At the r²SCAN level, Au3Cu4Zn2 (P-1, triclinic) shows an ε2 at 3 eV excluding the intraband (Drude) term of 8.2 and an ε2 at 5 eV excluding the intraband (Drude) term of 4.5. According to r²SCAN, Mo2VW4 (P-1, triclinic) has an ε2 at 3 eV excluding the intraband (Drude) term of 22 and an ε2 at 5 eV excluding the intraband (Drude) term of 23. At the r²SCAN level, CuNbSi (I4/mmm, tetragonal) shows an ε2 at 0.5 eV excluding the intraband (Drude) term of 38, an ε2 at 0.75 eV excluding the intraband (Drude) term of 44, an ε2 at 1 eV excluding the intraband (Drude) term of 45, an ε2 at 1.25 eV excluding the intraband (Drude) term of 34, an ε2 at 1.5 eV excluding the intraband (Drude) term of 26 and an ε2 at 2 eV excluding the intraband (Drude) term of 20. At the r²SCAN level, NiZn2Zr (F-43m, cubic) shows an ε2 at 3 eV excluding the intraband (Drude) term of 18 and an ε2 at 5 eV excluding the intraband (Drude) term of 11. According to r²SCAN, Cr2CoIr (P4/mmm) has an ε2 at 0.5 eV excluding the intraband (Drude) term of 62, an ε2 at 0.75 eV excluding the intraband (Drude) term of 50, an ε2 at 1 eV excluding the intraband (Drude) term of 34, an ε2 at 1.25 eV excluding the intraband (Drude) term of 31, an ε2 at 1.5 eV excluding the intraband (Drude) term of 35 and an ε2 at 2 eV excluding the intraband (Drude) term of 28. According to r²SCAN, Ba2CuO5Tl (Tl-1201) has an ε2 at 0.5 eV excluding the intraband (Drude) term of 15, an ε2 at 0.75 eV excluding the intraband (Drude) term of 7.6, an ε2 at 1 eV excluding the intraband (Drude) term of 4.4, an ε2 at 1.25 eV excluding the intraband (Drude) term of 2.1, an ε2 at 1.5 eV excluding the intraband (Drude) term of 2.2 and an ε2 at 2 eV excluding the intraband (Drude) term of 2.5. At the r²SCAN level, AuInN2Ti4 (P-6m2, hexagonal) shows an ε2 at 3 eV excluding the intraband (Drude) term of 12 and an ε2 at 5 eV excluding the intraband (Drude) term of 10. At the r²SCAN level, Ni9Sn2Ti (P4/mmm, tetragonal) shows an ε2 at 0.5 eV excluding the intraband (Drude) term of 39, an ε2 at 0.75 eV excluding the intraband (Drude) term of 65, an ε2 at 1 eV excluding the intraband (Drude) term of 68, an ε2 at 1.25 eV excluding the intraband (Drude) term of 65, an ε2 at 1.5 eV excluding the intraband (Drude) term of 50 and an ε2 at 2 eV excluding the intraband (Drude) term of 25. According to r²SCAN, Hf6PtBi2 (P-62m) has an ε2 at 3 eV excluding the intraband (Drude) term of 14 and an ε2 at 5 eV excluding the intraband (Drude) term of 11. According to r²SCAN, magnesium (Mg) (P63/mmc, hexagonal) has an ε2 at 0.5 eV excluding the intraband (Drude) term of 112, an ε2 at 0.75 eV excluding the intraband (Drude) term of 168, an ε2 at 1 eV excluding the intraband (Drude) term of 50, an ε2 at 1.25 eV excluding the intraband (Drude) term of 22, an ε2 at 1.5 eV excluding the intraband (Drude) term of 13 and an ε2 at 2 eV excluding the intraband (Drude) term of 7.0. According to r²SCAN, AuLaPt (Imm2, orthorhombic) has an ε2 at 0.5 eV excluding the intraband (Drude) term of 71, an ε2 at 0.75 eV excluding the intraband (Drude) term of 38, an ε2 at 1 eV excluding the intraband (Drude) term of 22, an ε2 at 1.25 eV excluding the intraband (Drude) term of 16, an ε2 at 1.5 eV excluding the intraband (Drude) term of 14 and an ε2 at 2 eV excluding the intraband (Drude) term of 12. At the r²SCAN level, GaMg3Pd (Pmmn, orthorhombic) shows an ε2 at 0.5 eV excluding the intraband (Drude) term of 29, an ε2 at 0.75 eV excluding the intraband (Drude) term of 26, an ε2 at 1 eV excluding the intraband (Drude) term of 26, an ε2 at 1.25 eV excluding the intraband (Drude) term of 25, an ε2 at 1.5 eV excluding the intraband (Drude) term of 31 and an ε2 at 2 eV excluding the intraband (Drude) term of 22. According to r²SCAN, Y2InSn (P21/m) has an ε2 at 0.5 eV excluding the intraband (Drude) term of 26, an ε2 at 0.75 eV excluding the intraband (Drude) term of 23, an ε2 at 1 eV excluding the intraband (Drude) term of 17, an ε2 at 1.25 eV excluding the intraband (Drude) term of 11, an ε2 at 1.5 eV excluding the intraband (Drude) term of 14 and an ε2 at 2 eV excluding the intraband (Drude) term of 14. According to r²SCAN, Ge2Rh3Y (P63/mmc, hexagonal) has an ε2 at 0.5 eV excluding the intraband (Drude) term of 44, an ε2 at 0.75 eV excluding the intraband (Drude) term of 23, an ε2 at 1 eV excluding the intraband (Drude) term of 26, an ε2 at 1.25 eV excluding the intraband (Drude) term of 21, an ε2 at 1.5 eV excluding the intraband (Drude) term of 17 and an ε2 at 2 eV excluding the intraband (Drude) term of 16. At the r²SCAN level, BaAu2GaAl (P4/nmm) shows an ε2 at 3 eV excluding the intraband (Drude) term of 5.5 and an ε2 at 5 eV excluding the intraband (Drude) term of 6.4. According to r2SCAN+rVV10, Ba2Bi3Pd2 (Cmcm, orthorhombic) has an ε2 at 0.5 eV excluding the intraband (Drude) term of 30, an ε2 at 0.75 eV excluding the intraband (Drude) term of 33, an ε2 at 1 eV excluding the intraband (Drude) term of 27, an ε2 at 1.25 eV excluding the intraband (Drude) term of 23, an ε2 at 1.5 eV excluding the intraband (Drude) term of 23 and an ε2 at 2 eV excluding the intraband (Drude) term of 14. At the r²SCAN level, Sn3U (Pm-3m, cubic) shows an ε2 at 0.5 eV excluding the intraband (Drude) term of 100, an ε2 at 0.75 eV excluding the intraband (Drude) term of 51, an ε2 at 1 eV excluding the intraband (Drude) term of 44, an ε2 at 1.25 eV excluding the intraband (Drude) term of 39, an ε2 at 1.5 eV excluding the intraband (Drude) term of 34 and an ε2 at 2 eV excluding the intraband (Drude) term of 25. According to r2SCAN+rVV10, La3BiTe2 (Cmmm) has an ε2 at 0.5 eV excluding the intraband (Drude) term of 8.6, an ε2 at 0.75 eV excluding the intraband (Drude) term of 2.2, an ε2 at 1 eV excluding the intraband (Drude) term of 1.4, an ε2 at 1.25 eV excluding the intraband (Drude) term of 1.8, an ε2 at 1.5 eV excluding the intraband (Drude) term of 2.5 and an ε2 at 2 eV excluding the intraband (Drude) term of 5.8. According to r²SCAN, Co3CuMg2 (R-3m, rhombohedral) has an ε2 at 0.5 eV excluding the intraband (Drude) term of 48, an ε2 at 0.75 eV excluding the intraband (Drude) term of 36, an ε2 at 1 eV excluding the intraband (Drude) term of 28, an ε2 at 1.25 eV excluding the intraband (Drude) term of 21, an ε2 at 1.5 eV excluding the intraband (Drude) term of 17 and an ε2 at 2 eV excluding the intraband (Drude) term of 15. At the r²SCAN level, Ta3W2Ir (P4/mmm) shows an ε2 at 3 eV excluding the intraband (Drude) term of 15 and an ε2 at 5 eV excluding the intraband (Drude) term of 18. At the r2SCAN+rVV10 level, Ac4Ir2S (R-3m, rhombohedral) shows an ε2 at 3 eV excluding the intraband (Drude) term of 11 and an ε2 at 5 eV excluding the intraband (Drude) term of 5.0. According to r²SCAN, Au2Ge2La (I4/mmm, tetragonal) has an ε2 at 3 eV excluding the intraband (Drude) term of 15 and an ε2 at 5 eV excluding the intraband (Drude) term of 8.2. According to r2SCAN+rVV10, Au2CaSb2 (P21/m, monoclinic) has an ε2 at 0.5 eV excluding the intraband (Drude) term of 26, an ε2 at 0.75 eV excluding the intraband (Drude) term of 27, an ε2 at 1 eV excluding the intraband (Drude) term of 24, an ε2 at 1.25 eV excluding the intraband (Drude) term of 24, an ε2 at 1.5 eV excluding the intraband (Drude) term of 23 and an ε2 at 2 eV excluding the intraband (Drude) term of 21. According to r²SCAN, CuNi3Y4 (Pmm2, orthorhombic) has an ε2 at 3 eV excluding the intraband (Drude) term of 11 and an ε2 at 5 eV excluding the intraband (Drude) term of 5.0.